AlW2Mo5 in I4/mmm, No. 139 was studied in PET-OMat-S (machine-learned potential), where its shear modulus (Hill average) equals 92.35 GPa, its Young's modulus (Hill average) equals 244.6 GPa, its elastic constant C11 equals 363.9 GPa, its elastic constant C12 equals 168.2 GPa, its elastic constant C13 equals 172.5 GPa and its elastic constant C33 equals 337.2 GPa.
Within DFT (PBEsol), cesium niobate (CsNbO3) in P4mm, No. 99 is found to have a shear modulus (Hill average) of 31.10 GPa, a Young's modulus (Hill average) of 81.15 GPa, an elastic constant C11 of 148.3 GPa, an elastic constant C12 of 95.90 GPa and an elastic constant C13 of 46.13 GPa.
Pb4CdS5 in R-3m, No. 166 was studied in PET-MAD-S 1.6 (machine-learned potential), where its shear modulus (Hill average) equals 22.83 GPa, its Young's modulus (Hill average) equals 60.75 GPa, its elastic constant C11 equals 83.37 GPa, its elastic constant C12 equals 47.34 GPa, its elastic constant C13 equals 47.37 GPa and its elastic constant C33 equals 87.56 GPa.
Within PET-OMat-S (machine-learned potential), Cu2InGaTe4 in I-42m, No. 121 is found to have a shear modulus (Hill average) of 20.19 GPa, a Young's modulus (Hill average) of 52.75 GPa, an elastic constant C11 of 62.90 GPa, an elastic constant C12 of 37.04 GPa, an elastic constant C13 of 37.27 GPa and an elastic constant C33 of 59.63 GPa.
Within DFT (PBEsol), sodium hydride (NaH) in Fm-3m, No. 225 is found to have a shear modulus (Hill average) of 20.41 GPa, a Young's modulus (Hill average) of 47.83 GPa, an elastic constant C11 of 47.97 GPa, an elastic constant C12 of 12.43 GPa and an elastic constant C44 of 22.39 GPa.
Within PET-OMat-S (machine-learned potential), NiCuGa2 in I-4m2, No. 119 is found to have a shear modulus (Hill average) of 35.91 GPa, a Young's modulus (Hill average) of 98.12 GPa, an elastic constant C11 of 158.4 GPa, an elastic constant C12 of 124.6 GPa, an elastic constant C13 of 91.75 GPa and an elastic constant C33 of 169.7 GPa.
Within PET-OMAD-S (machine-learned potential), chalcopyrite LiInS2 in I-42d is found to have a shear modulus (Hill average) of 15.51 GPa, a Young's modulus (Hill average) of 40.98 GPa, an elastic constant C11 of 48.12 GPa, an elastic constant C12 of 29.32 GPa, an elastic constant C13 of 33.87 GPa and an elastic constant C33 of 55.45 GPa.
Ba3As5PN8O6 in P1 was studied in SevenNet-0 (machine-learned potential), where its shear modulus (Hill average) equals 28.79 GPa, its Young's modulus (Hill average) equals 74.23 GPa, its highest zone-centre vibration of the computed cell equals 1057 cm⁻¹, its energy of mixing from Ba3P6N8O6 and Ba3As6N8O6 in the P-3 structure equals -0.534 meV/atom, its Poisson's ratio (Hill average) equals 0.289 and its longitudinal speed of sound in a polycrystal equals 4.487 km/s.
Within PET-OMAD-S (machine-learned potential), NbW5V2 in I4/mmm, No. 139 is found to have a shear modulus (Hill average) of 85.56 GPa, a Young's modulus (Hill average) of 230.1 GPa, an elastic constant C11 of 366.3 GPa, an elastic constant C12 of 186.4 GPa, an elastic constant C13 of 187.0 GPa and an elastic constant C33 of 370.7 GPa.
LuNbGe4 in Amm2, No. 38 was studied in PET-OMAD-S (machine-learned potential), where its shear modulus (Hill average) equals 60.67 GPa, its Young's modulus (Hill average) equals 152.0 GPa, its Poisson's ratio (Hill average) equals 0.253, its longitudinal speed of sound in a polycrystal equals 4.581 km/s, its transverse speed of sound in a polycrystal equals 2.635 km/s and its elastic Debye temperature equals 334.4 K.
GeMo2SiSb2 in P-4m2, No. 115 was studied in PET-OMat-S (machine-learned potential), where its shear modulus (Hill average) equals 55.81 GPa, its Young's modulus (Hill average) equals 146.3 GPa, its elastic constant C11 equals 152.9 GPa, its elastic constant C12 equals 129.4 GPa, its elastic constant C13 equals 94.02 GPa and its elastic constant C33 equals 224.3 GPa.
Ba2PdSe in R-3m, No. 166 was studied in PET-OMat-S (machine-learned potential), where its shear modulus (Hill average) equals 16.58 GPa, its Young's modulus (Hill average) equals 42.03 GPa, its elastic constant C11 equals 50.61 GPa, its elastic constant C12 equals 16.99 GPa, its elastic constant C13 equals 21.96 GPa and its elastic constant C33 equals 48.57 GPa.
In6P3SbAs2 in C2/m, No. 12 was studied in PET-OMat-S (machine-learned potential), where its shear modulus (Hill average) equals 23.79 GPa, its Young's modulus (Hill average) equals 62.73 GPa, its highest zone-centre vibration of the computed cell equals 230.6 cm⁻¹, its Poisson's ratio (Hill average) equals 0.319, its longitudinal speed of sound in a polycrystal equals 3.787 km/s and its transverse speed of sound in a polycrystal equals 1.954 km/s.
Within PET-OMat-S+D3(BJ) (machine-learned potential), CsRbBr4 in C2/m, No. 12 is found to have a shear modulus (Hill average) of 2.79 GPa, a Young's modulus (Hill average) of 7.71 GPa, a highest zone-centre vibration of the computed cell of 213.0 cm⁻¹, an energy of mixing from CsBr2 and RbBr2 in the C2/m structure of 2.855 meV/atom, a Poisson's ratio (Hill average) of 0.380 and a longitudinal speed of sound in a polycrystal of 2.060 km/s.
BeCdSSe in P3m1, No. 156 was studied in MACE-MPA-0 (machine-learned potential), where its shear modulus (Hill average) equals 22.85 GPa, its Young's modulus (Hill average) equals 60.57 GPa, its elastic constant C11 equals 72.27 GPa, its elastic constant C12 equals 38.64 GPa, its elastic constant C13 equals 45.14 GPa and its elastic constant C33 equals 147.1 GPa.
HfIr2 in Cmmm, No. 65 was studied in MACE-MPA-0 (machine-learned potential), where its shear modulus (Hill average) equals 111.6 GPa, its Young's modulus (Hill average) equals 288.3 GPa, its Poisson's ratio (Hill average) equals 0.292, its longitudinal speed of sound in a polycrystal equals 4.455 km/s, its transverse speed of sound in a polycrystal equals 2.416 km/s and its elastic Debye temperature equals 316.6 K.
Cr2MoFe in R-3m, No. 166 was studied in MACE-MPA-0 (machine-learned potential), where its shear modulus (Hill average) equals 97.64 GPa, its Young's modulus (Hill average) equals 254.5 GPa, its Poisson's ratio (Hill average) equals 0.303, its longitudinal speed of sound in a polycrystal equals 6.508 km/s, its transverse speed of sound in a polycrystal equals 3.458 km/s and its elastic Debye temperature equals 489.2 K.
Within MACE-MPA-0 (machine-learned potential), CaRh2C2 in Fddd, No. 70 is found to have a shear modulus (Hill average) of 43.76 GPa, a Young's modulus (Hill average) of 118.8 GPa, a Poisson's ratio (Hill average) of 0.357, a longitudinal speed of sound in a polycrystal of 5.492 km/s, a transverse speed of sound in a polycrystal of 2.589 km/s and an elastic Debye temperature of 362.2 K.
Rb2InBiI6 in R3, No. 146 was studied in PET-OMAD-S (machine-learned potential), where its shear modulus (Hill average) equals 5.00 GPa, its Young's modulus (Hill average) equals 13.28 GPa, its elastic constant C11 equals 19.84 GPa, its elastic constant C12 equals 11.68 GPa, its elastic constant C13 equals 9.32 GPa and its elastic constant C33 equals 16.44 GPa.
Mg2SiSe4 in Fd-3m, No. 227 was studied in optB88-vdW, where its shear modulus (Hill average) equals 29.93 GPa, its Young's modulus (Hill average) equals 77.36 GPa, its elastic constant C11 equals 90.06 GPa, its elastic constant C12 equals 47.98 GPa, its elastic constant C44 equals 37.91 GPa and its Poisson's ratio (Hill average) equals 0.292.
Na7LiTe4 in P-43m was studied in PET-OMat-S (machine-learned potential), where its shear modulus (Hill average) equals 10.07 GPa, its Young's modulus (Hill average) equals 25.64 GPa, its highest zone-centre vibration of the computed cell equals 219.9 cm⁻¹, its energy of mixing from Li2Te and Na2Te in the Fm-3m structure equals 14.94 meV/atom, its Poisson's ratio (Hill average) equals 0.273 and its longitudinal speed of sound in a polycrystal equals 3.301 km/s.
HfCo2Ag in P4/mmm was studied in PET-OMat-S (machine-learned potential), where its shear modulus (Hill average) equals 76.86 GPa, its Young's modulus (Hill average) equals 198.5 GPa, its elastic constant C11 equals 231.6 GPa, its elastic constant C12 equals 100.8 GPa, its elastic constant C13 equals 134.2 GPa and its elastic constant C33 equals 229.9 GPa.
Ti3TaN2 in Imm2 was studied in DFT (PBEsol), where its shear modulus (Hill average) equals 91.05 GPa, its Young's modulus (Hill average) equals 238.9 GPa, its Drude plasma energy (mean over directions) equals 3.234 eV, its resistivity times mean free path, ρλ (mean over directions) equals 15.83 10⁻¹⁶ Ω m², its Poisson's ratio (Hill average) equals 0.312 and its longitudinal speed of sound in a polycrystal equals 6.545 km/s.
Within MACE-MPA-0 (machine-learned potential), Ti2MoSb in P4/mmm is found to have a shear modulus (Hill average) of 47.55 GPa, a Young's modulus (Hill average) of 126.8 GPa, an elastic constant C11 of 215.6 GPa, an elastic constant C12 of 105.5 GPa, an elastic constant C13 of 82.80 GPa and an elastic constant C33 of 180.0 GPa.
Cs2Ag2ZrS3Se in P1, No. 1 was studied in DFT (PBEsol), where its shear modulus (Hill average) equals 14.99 GPa, its Young's modulus (Hill average) equals 37.78 GPa, its Poisson's ratio (Hill average) equals 0.260, its longitudinal speed of sound in a polycrystal equals 3.093 km/s and its transverse speed of sound in a polycrystal equals 1.761 km/s.
InGaY4N6 in Cm was studied in PET-OMat-S (machine-learned potential), where its shear modulus (Hill average) equals 46.18 GPa, its Young's modulus (Hill average) equals 122.9 GPa, its Poisson's ratio (Hill average) equals 0.331, its longitudinal speed of sound in a polycrystal equals 5.843 km/s, its transverse speed of sound in a polycrystal equals 2.936 km/s and its elastic Debye temperature equals 388.1 K.
RbNa5P2 in P3m1, No. 156 was studied in DFT (PBEsol), where its shear modulus (Hill average) equals 10.44 GPa, its Young's modulus (Hill average) equals 26.16 GPa, its elastic constant C11 equals 44.25 GPa, its elastic constant C12 equals 18.02 GPa, its elastic constant C13 equals 9.24 GPa and its elastic constant C33 equals 17.76 GPa.
MnFe5Al3 in Fmm2, No. 42 was studied in PET-OMat-S (machine-learned potential), where its shear modulus (Hill average) equals 83.54 GPa, its Young's modulus (Hill average) equals 214.1 GPa, its highest zone-centre vibration of the computed cell equals 365.6 cm⁻¹, its Poisson's ratio (Hill average) equals 0.281, its longitudinal speed of sound in a polycrystal equals 6.406 km/s and its transverse speed of sound in a polycrystal equals 3.534 km/s.
IrRh7 in Fm-3m, No. 225 was studied in PET-OMat-S (machine-learned potential), where its shear modulus (Hill average) equals 150.8 GPa, its Young's modulus (Hill average) equals 377.9 GPa, its elastic constant C11 equals 409.1 GPa, its elastic constant C12 equals 178.1 GPa, its elastic constant C44 equals 180.2 GPa and its Poisson's ratio (Hill average) equals 0.253.
CdAlPSe in R3m, No. 160 was studied in PET-OMAD-S (machine-learned potential), where its shear modulus (Hill average) equals 28.58 GPa, its Young's modulus (Hill average) equals 74.95 GPa, its elastic constant C11 equals 105.8 GPa, its elastic constant C12 equals 44.61 GPa, its elastic constant C13 equals 41.71 GPa and its elastic constant C33 equals 130.7 GPa.
Within PET-OMAD-S (machine-learned potential), Sr6Se3TeS2 in C2/m is found to have a shear modulus (Hill average) of 27.40 GPa, a Young's modulus (Hill average) of 67.29 GPa, a Poisson's ratio (Hill average) of 0.228, a longitudinal speed of sound in a polycrystal of 4.183 km/s, a transverse speed of sound in a polycrystal of 2.483 km/s and an elastic Debye temperature of 264.3 K.
Sn2Te2SeS in Pm was studied in PET-OMat-S (machine-learned potential), where its shear modulus (Hill average) equals 7.44 GPa, its Young's modulus (Hill average) equals 19.66 GPa, its Poisson's ratio (Hill average) equals 0.321, its longitudinal speed of sound in a polycrystal equals 2.310 km/s, its transverse speed of sound in a polycrystal equals 1.187 km/s and its elastic Debye temperature equals 125.2 K.